First-principles data

t-phase ZrO$_{2}$ (space group P42/nmc) with 3.12 cation% Sr and 3.12 cation% W, fully relaxed, single Zr$_{30}$SrWO$_{64}$ SQS
functional: r²SCAN+rVV10
remark: this method missed its lab check; functionals disagree widely
mean static permittivity (at fixed strain): 44.5
lowest principal static permittivity (at fixed strain): 20.5
middle principal static permittivity (at fixed strain): 53.8
highest principal static permittivity (at fixed strain): 59.3

pristine TiN(100), reaction Ru(tmm)(CO)3 → Ru(tmm)(CO)2* + CO* (Ru(tmm)(CO)3 = tricarbonyl(trimethylenemethane)ruthenium) at a full inhibitor layer of methanethiol (bound by MeSH → CH3S* + ½ H2; 6.2 per nm²), surface cell area 1.78 nm², p = 10 Pa
functional: transition-state theory on r²SCAN+rVV10
remark: not checked against measurements; from a constrained structure, not a true saddle; the product can fall back, so it assumes a further step that takes 1 s; with estimated vibrations
log10 of the net rate per site in s⁻¹, ignoring competing reactions (150 °C): -25.4
log10 of the net rate per site in s⁻¹, ignoring competing reactions (250 °C): -23.1
log10 of the net rate per site in s⁻¹, ignoring competing reactions (350 °C): -21.6

BN (space group F$\bar{4}$3m), RTA, 300 K
functional: PBEsol (partly with r²SCAN force constants) + Boltzmann transport (3- and 4-phonon and isotope scattering)
phonon mean free path (below which 10% of the heat is carried): 77 nm
phonon mean free path (below which 50% of the heat is carried): 310 nm
phonon mean free path (below which 90% of the heat is carried): 4900 nm

H loss from cyclo[C(CH$_{2}$CH$_{3}$)CH$_{2}$CH$_{2}$CH$_{2}$CH$_{2}$]* to the surface, giving cyclo[C(CH$_{2}$CH$_{3}$)CH$_{2}$CH$_{2}$CH$_{2}$CH]* + H*, on Al/Ir-terminated IrAl(110)
functional: r²SCAN+rVV10//rev-vdW-DF2
remark: the same calculation in rev-vdW-DF2 missed its lab check
activation barrier from the adsorbed reactant: 0.46 eV

Cu, Li$_{\mathrm{Cu}}$
functional: GGA-PBEsol
remark: this method missed its lab check
change in formation energy at a hydrostatic volume change of -1.5%: 3 meV
change in formation energy at a hydrostatic volume change of +1.5%: -7 meV
change in formation energy at -2% biaxial strain in the (111) plane: -3 meV
change in formation energy at +2% biaxial strain in the (111) plane: -18 meV
change in formation energy at -1% strain under uniaxial stress along [100]: 0 meV
change in formation energy at +1% strain under uniaxial stress along [100]: -1 meV

amorphous form of InGaZnO$_{4}$, Ga atom (bonded to 4 O; 3.91 Å from the defect) at interstitial H (charge -1; as H on metal; nearest metals Zn at 1.6 Å, Zn at 1.8 Å, In at 2.7 Å, In at 2.7 Å and Zn at 3.2 Å)
functional: HSE06 on r²SCAN geometries
remark: such values missed their lab check; a learned potential made the glass; usually not the lowest form at this charge; includes a lasting rearrangement of the glass
quadrupole coupling C_Q of ⁷¹Ga: 14.4 MHz

adsorbate-free (111) surface of CoSi$_{2}$ with Si/Co/Si as its top three atomic layers, surface Si atom (bonded to 4 Co and 3 Si; 1.4 Å below the surface's top heavy atom; one of 9 alike)
functional: RPBE ΔSCF on r²SCAN+rVV10 geometries
remark: its lab check passed, but had no case like this
core-level Si 2p3/2 binding energy (from the Fermi level, calibrated to one measured line): 99.33 eV
core-level Si 2p3/2 binding-energy shift (relative to the substrate's own line): -0.16 eV

adsorbed SiH$_{2}$I$_{2}$ on the Ni-terminated (100) surface of δ-Ni$_{2}$Si (axis convention b < a < c)
functional: detailed balance with unit sticking on rev-vdW-DF2
remark: this method missed its lab check on binding energies; an adsorbate has partly split; some starts fell apart, so it may be short-lived
log10 of the desorption rate constant in s⁻¹ (200 °C): -10.1
log10 of the desorption rate constant in s⁻¹ (300 °C): -5.3
log10 of the desorption rate constant in s⁻¹ (400 °C): -2.0